PBE+D3(BJ) predicts that In₃SbS₂Se₄ (Cm) (+1.5% strain applied along the [100] axis) has an electron band mass of 0.13 m₀.

r²SCAN predicts that In₄Ga₃As₇ (R3m) (R3m configuration, 14% heteroatomic pairs) (remark: doubtful: it includes the strain energy of another functional's geometry) has a total energy with respect to the R3m configuration with 29% unlike-atom pairs of -0.563 meV atom⁻¹.